Calculated properties

## Pr2Ni [C2/m], (401) surface, no spin
r2SCAN results
vacuum work function: 2.60 eV

## Al₃RhTb₂(022̄1) surface [R3̄m, No. 166]
r2SCAN results
vacuum work function: 3.57 eV